With optB88-vdW//rev-vdW-DF2, we obtain for H loss from SiH$_{3}$N(CH$_{3}$)$_{2}$* to give SiH$_{2}$N(CH$_{3}$)$_{2}$* and H* on the Si-terminated (112) facet of tetragonal-phase MoSi$_{2}$ already carrying 5.6 I adatoms per nm² (supercell area of 1.24 nm²) (remark: the same calculation in rev-vdW-DF2 missed its lab check on clean surfaces' barriers; the surface itself rearranges; the layer rearranges into a higher form than its reference, and a lower one may exist; the search may have missed a lower arrangement of the layer) an E$_{TS}$ − E$_{IS}$, with the adsorbed reactant as initial state of 0.57 eV.
With GGA-PBEsol, we obtain for Ru$_{30}$W$_{45}$N$_{25}$ in the amorphous state (quenched from the melt) (remark: a learned potential made the glass) a typical distance from each N atom to its closest N neighbor of 2.65 Å, a typical N-to-nearest-Ru distance of 2.13 Å, a typical N-to-nearest-W distance of 2.01 Å, a typical distance from each Ru atom to its closest Ru neighbor of 2.61 Å, a typical Ru-to-nearest-W distance of 2.56 Å and a typical distance from each W atom to its closest W neighbor of 2.73 Å.
Calculations on an ordered alloy with Cd on 1 of 8 Ga sites in GaAs (F-43m) (neutral Ga7CdAs8 cell of symmetry F-43m, in shear on (111) along [11-2], other stresses relaxed) with r²SCAN yield a shear-induced dilatation at 1.4% shear strain of 0.0 %, a shear-induced dilatation at 3.5% shear strain of 0.0 %, a shear-induced dilatation at 7% shear strain of -0.1 %, a shear-induced dilatation at 10.5% shear strain of -0.2 %, a shear-induced dilatation at 14% shear strain of -0.4 % and a shear-induced dilatation at 17.5% shear strain of -0.7 %.
With ωB97X-D3(BJ), we obtain for the gas-phase reaction SiCl$_{4}$ + CH$_{3}$C(O)OH → SiCl$_{3}$OC(CH$_{3}$)(O) + HCl a reaction entropy change ΔS at 298 K and a pressure of 1 bar of -11.3 J/(mol K) and a ZPE contribution to the enthalpy of reaction of -11.7 kJ mol⁻¹.